Simulation summary

- VNiP (space group Pnma), double counting: fixed, kelvin: 600: PBEsol+DMFT at 600 K with a fixed double counting share of the density of states projected onto magnetic ions at the poorer gap edge in dynamical mean-field theory (0 if there is no gap or a wide band sets it) 0.0 %
- Ni5Ga3 (space group Cmmm): PBEsol+DMFT at 600 K with a fixed double counting share of the density of states projected onto magnetic ions at the poorer gap edge in dynamical mean-field theory (0 if there is no gap or a wide band sets it) 0.0 %
- LuV2Ga4 (space group I4/mmm), double counting: fixed, kelvin: 600: PBEsol+DMFT at 600 K with a fixed double counting share of the density of states projected onto magnetic ions at the poorer gap edge in dynamical mean-field theory (0 if there is no gap or a wide band sets it) 0.0 %